Calculated properties

- BaYAgTe3 (Cmcm): r²SCAN+rVV10 bulk modulus 41 GPa
- ZrCu2P2 (#164): PBEsol bulk modulus 146 GPa
- gamma-Mg17Al12: r2SCAN bulk modulus 55 GPa
- K3FeO3 (C2/m): r²SCAN+U bulk modulus 43 GPa
- HfVI6 (#146): r²SCAN+U bulk modulus 9 GPa
- Rb2Cu(SO4)2·6H2O (P21/c): r²SCAN+U+rVV10 bulk modulus 30 GPa
- LaPtCuGe2 (#129): r2SCAN bulk modulus 117 GPa
- BiInSeS2 (#11): r2SCAN bulk modulus 30 GPa
- VCrC (#18): PBEsol bulk modulus 286 GPa
- CsBaPO4 (P21/m): r2SCAN bulk modulus 29 GPa
- Mn6Fe7 (#166): r2SCAN bulk modulus 118 GPa
- ZrTaN3 (#62): r2SCAN bulk modulus 284 GPa
- Sr2AuN (#63): r2SCAN bulk modulus 52 GPa
- W2Si (#140): r2SCAN bulk modulus 299 GPa
- TiWN2 (#123): r2SCAN bulk modulus 342 GPa
- CsGd2CuTe4 (#12): r2SCAN bulk modulus 28 GPa
- Fe2TeO6 (P42/mnm): r²SCAN+U bulk modulus 203 GPa
- Mn2CoGe (#44): r2SCAN bulk modulus 114 GPa
- Sr3Fe2O5 (#71): r2SCAN bulk modulus 110 GPa
- Zr3IrN (#63): r2SCAN bulk modulus 184 GPa
- AgCu2PSe4 (#121): r2SCAN bulk modulus 64 GPa
- Na2CdCl4 (#55): r2SCAN bulk modulus 29 GPa
- LuMg2Cr3S8 (#166): r2SCAN bulk modulus 80 GPa
- PtAgBi2 (P-3m1): r²SCAN+rVV10 bulk modulus 86 GPa